When an In atom (bonded to 5 O; 3.45 Å from the defect) at an O vacancy holding two H (charge 0; as two H on metals; the missing O was bonded to 3 In; nearest metals In at 1.8 Å, In at 2.2 Å, In at 2.3 Å, In at 3.1 Å and In at 3.3 Å) in non-crystalline In-Zn oxide of metal composition In:Zn = 5:1 is calculated with LAK on r²SCAN geometries (remark: such values missed their lab check, which had only other elements; a learned potential made the glass; includes a lasting rearrangement of the glass), the quadrupole coupling C_Q of ¹¹⁵In is -128 MHz.
When a Zn atom (bonded to 4 O; 3.68 Å from the defect) at an O vacancy (charge 0; the missing O was bonded to 4 Zn; nearest metals Zn at 1.6 Å, Zn at 1.6 Å, Zn at 1.7 Å, Zn at 2.1 Å and Ga at 3.5 Å) in amorphous In-Ga-Zn oxide (In:Ga:Zn = 5:1:6) is calculated with HSE06 on r²SCAN geometries (remark: such values missed their lab check; a learned potential made the glass), the quadrupole coupling C_Q of ⁶⁷Zn is 22.8 MHz.
When the elementary step H₂O₂_ad → 2 OH_ad on Rh(111) with a Cl precoverage of 6.0 × 10¹⁴ atoms/cm² (cell cross-section 1.01 nm^2) is calculated with RPBE//rev-vdW-DF2 (remark: the saddle has no imaginary mode on a rigid slab; the saddle is mainly another motion than the bond's breaking; the clean surface's value is doubtful), the energy of the transition state less that on the clean surface, both relative to the gas is 0.11 eV.
When Ti(N(CH3)2)3Cp adsorbed on Si-terminated C54-TiSi2(111) precovered with 17.6 Ti per nm² (cell cross-section 1.82 nm^2) is calculated with RPBE//rev-vdW-DF2 (remark: the same calculation in rev-vdW-DF2 missed its lab check on clean surfaces; it binds differently on the clean surface), the change in adsorption energy from the clean surface (positive if weaker) is -1.43 eV.
When an O atom (bonded to 1 In, 2 Ga and 1 Zn; 3.13 Å from the defect) at an O vacancy (charge 0; the missing O was bonded to 3 In and 1 Zn; nearest metals In at 1.9 Å, Zn at 1.9 Å, In at 2.1 Å, In at 3.2 Å and Zn at 3.5 Å) in a-In–Ga–Zn–O with cation ratio In:Ga:Zn = 3:2:1 is calculated with r²SCAN (remark: such values missed their lab check; a learned potential made the glass; it may ionize in a larger cell), the quadrupole coupling C_Q of ¹⁷O is 0.93 MHz and the field-gradient asymmetry η is 0.69.
We ran r²SCAN with HSE06 band edges on Ag_Ta in N₅Ta₃ (space group Cmcm) (Wyckoff position 8f, coordinated by 6 N at 2.09 Å on average) and found that its highest stable charge is 4 e and its lowest stable charge is -4 e.
When Si0.5Ge0.5(100)-(2×1), with one H on each dimer atom, after adsorbing 3.3 HF per nm² (1.23 nm² cell) is calculated with r²SCAN+rVV10 (remark: a rebuilt layer, which a real surface needn't reach; one random arrangement of the alloy; this method missed its lab check on level shifts), the shift of the vacuum level from the unmodified surface (against the potential deep in the slab) is 0.50 eV.
We ran HSE06 on r²SCAN geometries on an In atom (bonded to 6 O at 2.10 to 2.26 Å) in amorphous In-Ga oxide (In:Ga = 3:1) (defect-free, quenched sample 7) (remark: such values missed their lab check, which had only other elements; a learned potential made the glass; the sign means little, as η is near 1) and found that its quadrupole coupling C_Q of ¹¹⁵In is -83 MHz.
When Ba on In's site in InAl3P4 (space group P-43m) (an ordered alloy) is calculated with DD-RSH-CAM (remark: a charge may not be stable; a further charge may be stable; this method missed its lab check), the highest stable charge is 1 e.
When the reaction Ge-Ge + CH3OH → Ge-OCH3 + H-Ge of one molecule with one Ge-Ge bond in GeSe in non-crystalline form (scission of a representative 2.72 Å Ge–Ge bond, attacked end attached to 2 Se and 1 Ge, leaving end to 2 Se and 2 Ge at 114°, 115° and 127° relative to the scissile bond) is calculated with r²SCAN+rVV10 (remark: this method missed its lab check on reaction energies; a learned potential made the glass; includes a lasting rearrangement of the glass), the reaction energy (from the free gas and the empty glass, negative if favourable) is 1.05 eV.
We ran HSE06//r²SCAN+rVV10 on the removal of one surface atom as SrBr2(g) on initially bare tetragonal SrTiO3(001), SrO-ended, after adsorbing 9.9 HBr per nm² (1.21 nm² cell) (remark: not checked against measurements; a lower structure may exist; a rebuilt layer, which a real surface needn't reach; an upper bound) and found that its removal energy (at the easiest site found, with any ligands taken from the surface) is 2.75 eV.
We ran r²SCAN on yttrium diffusion by exchange with a vacancy in NV₂ (space group P-31m) (V-site substitutional–vacancy pair, vacancy also on the V site) (remark: not checked against measurements; activation energies built on it missed their lab check) and found that its migration barrier (along [001]) is 3.26 eV, its upper bound on the migration barrier (in all three dimensions) is 3.38 eV and its top of the highest hop in which the guest moves (above the lowest guest-vacancy pair) is 1.70 eV.
When Sb_Cd in CdTe is calculated with r²SCAN+rVV10 with HSE06 band edges + a polaron self-interaction correction (remark: such peaks were too low in GaN), the emission peak if radiative (hole capture at charge 0) is 0.67 eV.
We ran r²SCAN on an O atom (bonded to 2 In and 2 Zn; 3.58 Å from the defect) at interstitial H (charge -1; as a hydroxyl; nearest metals Zn at 2.6 Å, Zn at 2.6 Å, Zn at 2.6 Å, Ga at 2.6 Å and Zn at 2.8 Å) in a-In–Ga–Zn–O with cation ratio In:Ga:Zn = 1:3:6 (remark: not checked against measurements; a learned potential made the glass; it may ionize in a larger cell; metals trap two of the electrons, and in HSE06 such forms are almost never as stable as charge +1; includes a lasting rearrangement of the glass; without the cell's charged background, about 0.2 eV higher per unit of positive charge; with the core hole its sign may differ) and found that its initial-state O 1s binding-energy shift (relative to its element's mean in the defect-free film) is 0.14 eV and its initial-state O 1s binding-energy shift (relative to the same atom without the defect) is -0.07 eV.
We ran LAK ΔSCF on r²SCAN geometries on an In atom (neighbours O at 2.09, 2.14, 2.16, 2.21 and 2.47 Å; H at 1.96 Å; nearest metal Zn at 2.97 Å; 1.96 Å from the defect) at interstitial H (charge -1; as H on metal; nearest metals In at 2.0 Å, In at 2.0 Å, Ga at 2.6 Å, Zn at 3.2 Å and In at 3.3 Å) in a-In–Ga–Zn–O with cation ratio In:Ga:Zn = 2:3:1 (remark: not checked against measurements; a learned potential made the glass; usually not the lowest form at this charge; without the cell's charged background, about 0.2 eV higher per unit of positive charge) and found that its core-level In 3d binding-energy shift (relative to its element's mean in the defect-free film) is -0.19 eV.
When CH₃C(CH)O* → CH₃CCH* + O* on Co/Si-terminated CoSi₂(110) is calculated with RPBE//rev-vdW-DF2 (remark: not checked against measurements), the reaction energy (each species adsorbed separately) is -1.02 eV.
We ran r²SCAN on an O atom (bonded to 3 In and 1 Ga; to 2 In and 1 Ga without the defect; 2.93 Å from the defect) at an O vacancy with one H 2.6 Å away (charge -1; as H on metal; the missing O was bonded to 3 In and 1 Ga; the metals nearest to the vacant site are In at 1.7 Å, Ga at 2.2 Å, In at 2.2 Å, Ga at 2.5 Å and Ga at 3.5 Å) in non-crystalline In-Ga oxide of metal composition In:Ga = 2:1 (remark: such values missed their lab check; a learned potential made the glass; metals trap two of the electrons, and in HSE06 such forms are almost never as stable as charge +1) and found that its quadrupole coupling C_Q of ¹⁷O is 3.97 MHz and its field-gradient asymmetry η is 0.11.
When the aqueous cleavage of the Si-C bond of SiF3-CH2F (a cluster model of a low-k film, as made or after a plasma) by F⁻ (3 further explicit waters, etchant at 1 mol/L, an alternative to the lowest path found, associative path) is calculated with ωB97M-V/C-PCM//B3LYP-D4 (remark: this method missed its lab check; rough, as a constrained structure stands in for a saddle), the Gibbs energy barrier at 25 °C (largest rise from the reactants or any minimum reached first) is 123.8 kJ/mol.
We ran rev-vdW-DF2 on an ordered monolayer of the phosphonic acid C12H24F3O3P (R-PO(OH)2 → RPO3H* + ½ H2, R = 12,12,12-trifluorododecyl) on bare TiN(100) (4.48 molecules per nm², 2 per cell) (remark: not checked against measurements) and found that its reaction energy per molecule (from the uncoated surface and the gas, negative if favourable) is -3.99 eV, its reaction energy per area (from the uncoated surface and the gas, negative if favourable) is -17.9 eV/nm² and its work function of the uncoated surface is 3.19 eV.
When the Hf_Ga–V_Ga pair in beta-Ga₂O₃ (space group C2/m) (Ga sites: CN = 4 to O, d_avg = 1.84 Å, and CN = 4 to O, d_avg = 1.84 Å, M = 2 μB (q = +2), 1 μB (q = +1)) is calculated with DD-r²SCAN (remark: one charge is never the lowest (negative U); the pair isn't bound at some charges), the mass-weighted displacement ΔQ between the charge states (+2/+1) is 6.98 amu^½ Å and the largest displacement of an atom between the charge states (+2/+1) is 0.69 Å.
When the reaction WCl6(g) + 6 Zn(C2H5)2(g) → W(s) + 6 Zn(C2H5)Cl(g) + 6 C2H4(g) + 3 H2(g) is calculated with rev-vdW-DF2 (remark: this method missed its lab check, putting depositions too far uphill), the electronic reaction energy is 0.46 eV, the reaction free energy with each gas at 1 bar (200 °C) is -5.79 eV, the reaction free energy with each gas at 1 bar (300 °C) is -6.91 eV and the reaction free energy with each gas at 1 bar (400 °C) is -8.02 eV.
When a C atom (bonded to 3 H and N; C-N 1.46 Å) of intact adsorbed Sn(NMe2)4 on bare monoclinic HfO2(-111) (coverage 0.76 per nm²) is calculated with r²SCAN+rVV10, the shortest bond length C-H is 1.09 Å, the longest bond length C-H is 1.11 Å and the height above the adsorbate-free surface's top heavy atom is 1.3 Å.
When diffusion of scandium-site yttrium via scandium vacancies in cubic O₃Sc₂ (space group Ia-3) (path: the lowest for long-range travel along one line, charge -3) is calculated with r²SCAN (remark: a rival form or path lies close; not checked against measurements), the migration volume (positive if pressure raises the barrier) is 0.6 Å³, the slope of the migration barrier with tensile biaxial strain in the (001) plane (minimum over orientations) is -135 meV/%, the slope of the migration barrier with tensile biaxial strain in the (001) plane (maximum over orientations) is 112 meV/%, the slope of the migration barrier with tensile strain under uniaxial stress along [110] (minimum over orientations) is -132 meV/% and the slope of the migration barrier with tensile strain under uniaxial stress along [110] (maximum over orientations) is 77 meV/%.
We ran DD-PBE0 on H interstitial in amorphous In-W-O (In:W = 5:1) (EF − E_CBM = 0, Δμ = 0 with respect to ½H₂) (remark: a learned potential made the glass; not checked against measurements; single trapped electrons weren't searched, and may be lower in hybrids) and found that its standard deviation over samples of the formation energy at the most stable site (charge +1) is 0.15 eV and its standard deviation over samples of the formation energy at the most stable site (charge -1, counting only the hydride at -1) is 0.05 eV.